Calculated properties

Q: What does r2SCAN give for the (100) surface of Er3GaS6 (space group Pnnm)?
A: The surface formation energy is 0.8 J/m^2.

Q: What does r²SCAN+rVV10 give for the Hg$_{2}$CdTeSe$_{2}$ (010) surface (space group Cmc2$_{1}$)?
A: The surface formation energy is 0.3 J/m^2.

Q: What does r2SCAN give for the La$_{3}$Pt$_{5}$ (11$\bar{2}$1) surface (space group P$\bar{6}$2m)?
A: The surface formation energy is 1.0 J/m^2.

Task: estimate the r²SCAN+rVV10 result for the Mg$_{3}$HgS$_{4}$ (210) surface (space group P$\bar{4}$3m).
Answer: surface formation energy 0.9 J/m^2

Task: estimate the r²SCAN+rVV10 result for the (210) surface of BiOS (space group Cmce).
Answer: surface formation energy 0.6 J/m^2

Task: estimate the r2SCAN result for the (20-23) surface of Ti4SiN2 (space group P63/mmc).
Answer: surface formation energy 1.9 J/m^2

Q: What does r2SCAN give for the Zr$_{6}$O (10$\bar{1}$0) surface (space group P$\bar{3}$1m)?
A: The surface formation energy is 1.8 J/m^2.

Task: estimate the r²SCAN+rVV10 result for the SrBiO$_{3}$ (100) surface (space group P2$_{1}$/c).
Answer: surface formation energy 0.9 J/m^2

Task: estimate the r²SCAN+U+rVV10 result for the (010) surface of cryolite-type Na3CuF6 (space group P21/c).
Answer: surface formation energy 0.7 J/m^2

Task: estimate the r²SCAN+rVV10 result for the SO$_{2}$ (111) surface (space group Aea2) (remark: may be polar).
Answer: surface formation energy 0.2 J/m^2

Q: What does r²SCAN+rVV10 give for the hexagonal close-packed Lu (10$\bar{1}$1) surface?
A: The surface formation energy is 1.4 J/m^2.

Task: estimate the r2SCAN result for the W$_{3}$Al (110) surface (space group Pm$\bar{3}$n).
Answer: surface formation energy 3.2 J/m^2

Q: What does r2SCAN give for the (001) surface of Zr3AlC (space group Cmcm)?
A: The surface formation energy is 1.9 J/m^2.

Task: estimate the r2SCAN result for the (201) surface of Zr6RuO (space group P-1).
Answer: surface formation energy 1.8 J/m^2

Q: What does r2SCAN give for the V$_{20}$GaSi$_{4}$C$_{7}$ (102) surface (space group Cmm2)?
A: The surface formation energy is 2.7 J/m^2.

Task: estimate the r2SCAN result for the HfTi$_{4}$N$_{6}$ (10$\bar{1}$) surface (space group C2/m).
Answer: surface formation energy 1.2 J/m^2